Computed values

1. α-CsCl (Pm-3m): DFT-PBE calculated density 3.757 g/cc, average nearest-neighbor distance ⟨dNN⟩ 3.643 angstrom, lattice constant a 4.206 angstrom, mean distance between the chlorine site and the 8 closest atoms 3.643 angstrom [experimental value: density 3.99 g/cm³ (CsCl structure, 295 K), a = 4.11 Å (CsCl type, form stable below 445 C)]
2. Rh3O4 (Fd-3m, cubic), in the Co3O4 lattice: HSEsol theoretical band gap 0.00 eV
3. ScSb (P63/mmc): DFT-PBEsol (remark: doubtful) average DOS within approximately ±0.2 eV of the Fermi level 0.112 states/eV per atom
4. CuInSn2O6 (Pmm2, orthorhombic), uniaxially strained by +2.4% along [001]: DFT-PBEsol volume per atom 14.1 Å³/atom
5. Ni3Cu5 (Cm, monoclinic): MACE-MPA-0 (machine-learned potential) (remark: without LO-TO splitting) highest optical phonon frequency at Γ 249 cm-1
6. CaAgAs (P-62m, hexagonal), (0001) in-plane biaxial strain of +1.6%, no out-of-plane cell relaxation: PET-MAD-S 1.6 (machine-learned potential) energy difference ΔE with respect to the unstrained lattice 4.761 meV per atom, mean in-plane stress σ∥ (positive = tensile) 2.136 GPa
7. ordered Ge0.625Si0.375 (P3m1, trigonal), under 4 GPa pressure: Tersoff (force field) volume per atom 20.7 Å³/atom
8. EuPbHfTiO6 (F-43m): MACE-MPA-0 (machine-learned potential) volume per atom 13.3 Å³/atom
9. Al4PAs2Sb (I-42m, tetragonal): hybrid DFT (HSE06) theoretical smallest direct gap 1.840 eV
10. Li8VO6 (R-3, rhombohedral): DFT-PBEsol largest local spin magnetic moment μ_spin 0.822 μ_B
11. NiAl6 (R-3m, rhombohedral), ε_biax = -3.6% in the (0001) plane: DFT-PBEsol out-of-plane strain ε⊥ for the (0001) orientation 2.698 %
12. TiSe2, sheet, in the HfSe2 lattice: hybrid DFT (HSE06) theoretical band gap 0.75 eV
13. Ga2Al2P3As (Amm2, orthorhombic), +2.4% axial strain along [010] at fixed cross-section: DFT (LDA) energy difference ΔE with respect to the unstrained lattice 5.765 meV per atom, uniaxial stress (+ tensile, − compressive) 3.681 GPa
14. BaMnAu2 (P4/mmm, tetragonal), ε_biax = -0.5% in the (110) plane: DFT-PBE net magnetization 1.06 Bohr magnetons per atom
15. CuSnO2, sheet: PBE+D3 work function Φ 5.04 eV
16. wurtzite MgSe (P6_3mc, hexagonal): GW (G₀W₀@PBE) theoretical smallest direct gap 3.978 eV [experimental value: MgSe (zincblende, F-43m): band gap 4.0 eV]